Simulation summary

Cl-covered Si(001)-2×1, strained by −1.5% in its plane, reaction H(g) + Cl* → HCl(g) (abstraction by a radical) at a surface Si atom, 2.29 nm² cell; r2SCAN+rVV10; ΔE_ZPE of the intrinsic activation barrier (adsorbed state → TS): 0.00 eV; zero-point vibrational contribution to the energy of the activated complex, relative to the separated reactants: 0.02 eV; zero-point energy correction to the adsorption energy before reaction: 0.02 eV; ΔZPE of reaction (separated reactants → separated products): 0.14 eV
a-SiO2 surface, OH coverage 4.1 nm⁻², reaction OH* + aniline → NHPh* + H2O (surface group's replacement), 1.45 nm² cell; r2SCAN+rVV10 (remark: one patch of a glass that a learned potential made); ΔE_ZPE of the intrinsic activation barrier (adsorbed state → TS): -0.14 eV; zero-point vibrational contribution to the energy of the activated complex, relative to the separated reactants: -0.12 eV; zero-point energy correction to the adsorption energy before reaction: 0.02 eV; ΔZPE of reaction (separated reactants → separated products): -0.12 eV